Simulation summary

Crystal, Symmetry, System, measured, Method, Remark, Result
trigonal Fe7 Ni2, "P-3m1, #164", -, -, r2SCAN, -, elastic shear modulus 89 GPa; modulus of elasticity in tension 229 GPa
hexagonal Ag1 Nd3 S7 Si1 (11-21), "P6_3, #173", -, -, r2SCAN+rVV10, -, surface energy σ 0.9 J/m^2
hexagonal Lu1 Ni1 P1 (10-14), "P6_3/mmc, #194", non-spin-polarized, -, r2SCAN, -, surface energy σ 1.6 J/m^2
orthorhombic Au1 Gd1 Zn2, "Cmcm, #63", -, -, r2SCAN, -, density ρ 10.57 g/cm^3; signed distance to the hull of all other phases (positive above) 10 meV/atom; energy of cohesion 3.16 eV/atom; total density of states (TDOS) at E_F 0.64 per eV per atom
orthorhombic Al4 Ni1 Sr1 (010), "Cmcm, #63", non-spin-polarized, -, r2SCAN, -, work function φ 4.0 eV
orthorhombic Cu1 Rh6 Ti5, "Immm, #71", -, -, r2SCAN, -, B_0 204 GPa
monoclinic Ca2 O8 V3, "C2/m, #12", "ion: O, by: vacancy, directions: 1", -, "a search for hops corrected in HSE06 (with a learned potential, which alone relaxed some or all structures)", here with no correction for the supercell's size, "activation energy for oxygen migration by the vacancy mechanism along the most favourable path, calculated with HSE06 0.35 eV"
ThP, Fm-3m, -, "density = 8.81 g/cm³ (NaCl type, 298 K, P-deficient), cohesive energy = 1270 kJ/mol (heats of formation)", r2SCAN, -, density ρ 8.64 g/cm^3; signed distance to the hull of all other phases (positive above) -310 meV/atom; energy of cohesion 6.40 eV/atom; total density of states (TDOS) at E_F 0.60 per eV per atom
monoclinic Ba2 Pt1 Sb2 (112), "C2/m, #12", -, -, r2SCAN+rVV10, -, work function φ 3.6 eV
TaMo5, C2/m, dilute Cu solute, -, r2SCAN, -, enthalpy of solution of Cu 1.37 eV; Cu solution enthalpy at saturation 1.37 eV; change in supercell volume due to one Cu atom -3.1 Å^3; solution enthalpy difference (at saturation minus from the element) 0.00 eV
tetragonal Hf3 Mg1 N4 (100), "I4/mmm, #139", -, -, r2SCAN+rVV10, -, work function φ 2.0 eV
Pr2Zr2O7, Fd-3m, -, density = 6270 kg/m³, HSE06, -, density ρ 6.18 g/cm^3; signed distance to the hull of all other phases (positive above) -39 meV/atom
ilmenite-type CuVO3, "R-3, #148", -, -, "r2SCAN+U, with faces that a learned potential relaxed and DFT didn't", -, "E_f (5 nm NP, from slabs relaxed by MLIP, not DFT) -1.736 eV/atom"
monoclinic Mg1 N5 Zr4 (201), "C2/m, #12", -, -, r2SCAN, -, work function φ 2.8 eV
hexagonal C3 Ga1 Ta4, "P6_3/mmc, #194", interstitial Li atom, -, r2SCAN, -, interstitial lithium binding energy -1.26 eV; insertion voltage for a single Li atom -1.26 V; relaxation volume of one Li interstitial 6.5 Å^3; change in the cell's net magnetic moment due to a single lithium interstitial 0.00 μ_B
orthorhombic Hf1 O6 Sn2, "Pnnm, #58", -, -, HSE06, -, calculated min. direct gap 3.70 eV; calculated SOC-corrected band gap 3.71 eV